Simulation summary

Cs3Rb3MgF8 (R-3m, No. 166) by HSE06 → calculated bandgap energy 6.3 eV
Sm3Ni6Ga2 (Im-3m, No. 229) by r2SCAN (remark: metallic, and in good metals electrons carry most of the heat) → B/G 2.08, v_l 4.38 km s⁻¹, transverse acoustic velocity 2.37 km s⁻¹, mean sound speed 2.65 km s⁻¹, Debye temperature 312 K, minimum phonon thermal conductivity 0.79 W/m-K
ZnMn5Cl12 (C2/m) by r²SCAN+U+rVV10 → formation energy per atom -1.6 eV atom⁻¹
MoNiIr (Imm2, No. 44) by r2SCAN → nearest-neighbour Mo–Ir distance 2.63 Å, nearest-neighbour Ni–Ir distance 2.65 Å
La2ONAt (C2/m, No. 12) by HSE06 → calculated bandgap energy 3.0 eV
TaAu3 (P4/mmm, No. 123) by r2SCAN → cell volume per atom 17 Å3/atom
BaSrMgSi2O7 (P2_1, No. 4) by r2SCAN → cell volume per atom 14 Å3/atom
NiPd2Ga8 (C2/m) by r2SCAN → Re(ε) at 633 nm -15, imaginary permittivity ε″ at 633 nm 27
C10H10N4O2 (C2/c, No. 15) by r²SCAN+rVV10 → electron occupation of the 2p subshell per carbon atom 2.6, occupied C 2p band center relative to the valence band maximum -5.22 eV, electron occupation of the 1s subshell per hydrogen atom 0.7, occupied H 1s band center relative to the valence band maximum -5.73 eV, electron occupation of the 2p subshell per oxygen atom 4.6, occupied O 2p band center relative to the valence band maximum -3.71 eV
Co2AlO4 (Imma, No. 74) by r²SCAN+U shifted to the HSE06 gap → n_∞ 2.12, electronic part of the relative permittivity (ε_el) 4.47, index of refraction at 589 nm 2.20, long-wavelength refractive-index anisotropy 0.037, Δn(589 nm) 0.033, Abbe number 16
CaIn2Sb (P4/mmm, No. 123) by r²SCAN+rVV10 → D(E_F) with spin-orbit interaction 0.40 per eV per atom
Y3ZnIn3Ge2 (P-62m, No. 189) by r2SCAN → imaginary dielectric function ε_2 (interband only) at 3 eV 22, imaginary dielectric function ε_2 (interband only) at 5 eV 5.9